Calculations on Ba2HgAsP [Cmc21] with PBEsol yield an energy relative to the composition-weighted average of Ba2HgAs2 and Ba2HgP2 in their Cmc21 forms of -6.131 meV per atom.